Al4InP3Se3 (#25); SCAN+rVV10; hole mass (harmonic mean over directions): 0.891 m_e
Sc6CuAuIn4 (#139); r2SCAN meta-GGA; volume: 21.0 Å³/atom
YScInN3 (#156), -3% (0001) biaxial strain, out-of-plane dimension fixed; HSE06 hybrid DFT; computed band gap: 1.98 eV
Li2Na2SeTe (P4mm); DFT-LDA (remark: without LO-TO splitting); highest zone-center phonon: 373 cm-1
PbGe7 (P-4m2); rMS-RPBEl; volume: 25.6 Å³/atom
CdGa2O4 (P-42m); r2SCAN meta-GGA; lattice constant a: 4.336 Å; lattice constant c: 5.230 Å; density: 5.333 g/cm³; mean distance to the nearest neighbour: 1.902 Å; shortest distance from O to its first shell of neighbours: 1.853 Å; longest distance from O to its first shell of neighbours: 1.853 Å [lab value: CdGa2O4 (spinel, Fd-3m): density = 6.62 g/cm³ (X-ray density)]
BaPtBiO6 (#149); AM05; density of states within about 0.2 eV of the Fermi level: 0.869 states/eV per atom
Sr2ZrAlO6 (#225); TM; volume: 12.5 Å³/atom